DFT results

- Al (Fm-3m), substitutional Os on the Al site at the maximum of the generalized stacking fault energy (GSFE) curve for 1/6[11-2] slip on the (111) plane: r2SCAN meta-GGA distance from Os to its nearest atom (on the site nearest the fault plane) 2.654 Å, distance from Os to its nearest atom (far from the fault) 2.737 Å, relaxation volume (far from the fault) -7.6 Å³